DFT results

| Compound | Space group | Case | Theory | Remark | Defect formation energy [eV] |
|---|---|---|---|---|---|
| Cd5HgS6 | P3m1 | neutral S vacancy (site 1 of 6), 36-atom cell, from the pure elements | r2SCAN+rVV10 | doubtful: it includes the strain energy of another functional's geometry | 2.96 |
| Ga₂SeS | P-6m2, hexagonal | neutral S_Se center, 72-atom host supercell, chemical potentials taken from the elemental phases | PBE+D3(BJ) | - | -0.38 |
| Pb3S2Se | P-3m1 | neutral S-on-Se antisite, 36-atom cell, from the pure elements | PBE | doubtful: it includes the strain energy of another functional's geometry | -0.05 |
| rutile tin(IV) oxide | P4₂/mnm, tetragonal | neutral V_O center, 24-site supercell, μ_Sn at the Sn-rich limit | PBE | - | 1.40 |
| CdHgPI | Pmm2 | neutral P-on-I antisite, 32-atom cell, from the pure elements | MACE-MPA-0 (machine-learned potential) | - | 1.81 |
| scheelite hafnium germanate | - | neutral Hf_Ge center, 24-atom host supercell, chemical potentials taken from the elemental phases | LDA | doubtful: it includes the strain energy of another functional's geometry | -5.29 |
| Pb₃ZrTi₂O₉ | Pm, monoclinic | neutral Zr_Ti center (5-fold site), 30-atom host supercell, chemical potentials taken from the elemental phases | LDA | doubtful: it includes the strain energy of another functional's geometry | -0.94 |
| GaAlNP | Pmm2 | neutral N interstitial, 32-atom cell, from the pure elements | PBEsol | - | 0.60 |
| KNaMg₂As₂ | P4mm, tetragonal | neutral V_K center, 24-atom host supercell, chemical potentials taken from the elemental phases | PBE | doubtful: it includes the strain energy of another functional's geometry | 1.81 |
| ScInAlN₃ | P3m1, trigonal | neutral V_In center, 24-atom host supercell, chemical potentials taken from the elemental phases | MACE-MPA-0 (machine-learned potential) | - | 2.20 |
| TiSiC₂ | R3m, rhombohedral | neutral V_C center (next to 3 Si and 1 Ti), 64-atom host supercell, chemical potentials taken from the elemental phases | vdW-DF | doubtful: it includes the strain energy of another functional's geometry | 2.42 |
| W₃Ge₂Si₄ | Fmm2, orthorhombic | neutral Ge_Si center (next to 5 Si and 5 W), 27-atom host supercell, chemical potentials taken from the elemental phases | PBE | doubtful: it includes the strain energy of another functional's geometry | 0.83 |
| In₅GaN₆ | P3m1, trigonal | neutral V_N center (site 1 of 6), 36-atom host supercell, chemical potentials taken from the elemental phases | PBE | - | 1.58 |
| WMoS₄ | P-3m1, trigonal | neutral V_S center (site 3 of 4), 36-atom host supercell, chemical potentials taken from the elemental phases | rVV10 | - | 3.01 |
| HfPtS₄ | C2/m, monoclinic | neutral V_Hf center, 36-atom host supercell, chemical potentials taken from the elemental phases | r2SCAN+D3(BJ) | - | 7.82 |
| WMoN₂ | Pmc2₁, orthorhombic | neutral V_Mo center, 32-atom host supercell, chemical potentials taken from the elemental phases | SevenNet-0 (machine-learned potential) | - | 0.88 |
| NaBi | P4/mmm, tetragonal | neutral V_Na center, 32-site supercell, μ_Bi at the Bi-rich limit | PET-OMat-S (machine-learned potential) | - | 0.30 |
| Rb₄FeSbCl₁₂ | P4/mmm, tetragonal | neutral V_Cl center (site 2 of 4), 36-atom host supercell, chemical potentials taken from the elemental phases | PBE | - | 1.16 |
| In₄PAs₂Sb | Pmm2, orthorhombic | neutral P_Sb center, 32-atom host supercell, chemical potentials taken from the elemental phases | r2SCAN+D3(BJ)-ATM | doubtful: it includes the strain energy of another functional's geometry | 0.01 |
| BiSb₃Te₆ | Cm, monoclinic | neutral Bi_Sb center (site 3 of 3), 30-atom host supercell, chemical potentials taken from the elemental phases | r2SCAN | doubtful: it includes the strain energy of another functional's geometry | -0.24 |
| magnesium germanium nitride | P3m1, trigonal | neutral V_N center (next to 1 Ge), 36-atom host supercell, chemical potentials taken from the elemental phases | WC | doubtful: it includes the strain energy of another functional's geometry | 1.54 |
| SnSi4Ge5 | I-4m2 | neutral Si interstitial, 30-atom cell, from the pure elements | LDA | doubtful: it includes the strain energy of another functional's geometry | 3.22 |
| antifluorite Li2S | Fm-3m | neutral S vacancy, 48-atom cell, S-rich | SevenNet-0 (machine-learned potential) | - | 3.71 |
| Ga₃Te₂Se | - | neutral V_Ga center (site 6 of 6) in a sheet, 36-atom host supercell, chemical potentials taken from the elemental phases | PBEsol | - | 2.71 |